Computed values

According to DFT-PBEsol, neutral antisite Zn on the Ca sublattice (Zn_Ca) in Ca2ZnNSb (P4/mmm) (30-atom cell, μi = μi(pure element)) has an energy of formation of 2.82 eV. According to PBEsol+D3(BJ), a neutral In vacancy defect (Vac_In) (site 5 of 5) in In5AlPSb5 (P1) (36-atom cell, μi = μi(pure element)) (remark: doubtful: it includes the strain energy of another functional's geometry) has an energy of formation of 2.26 eV.